| Crystal | Symmetry | Case | Method | Remark | Result |
|---|---|---|---|---|---|
| Ag<sub>3</sub>MnS<sub>4</sub> (100) surface | No. 121 | film thickness 14.0 Å | TASK | - | computed band gap 0.00 eV |
| GeSc<sub>2</sub>Te<sub>4</sub> | No. 119 | - | GGA-PBEsol | - | volume 27.8 Å³ per atom |
| ScRbCs<sub>2</sub>F<sub>6</sub> (110) surface | No. 225 | film thickness 13.2 Å | GGA-PBEsol | - | ionization potential 7.10 eV |
| Ag<sub>7</sub>Ni | No. 225 | Ag-site Cd (next to 12 Ag), 1/28 substitution | vdW-DF3-opt2 | doubtful: it includes the strain energy of another functional's geometry | substitution energy -0.19 eV |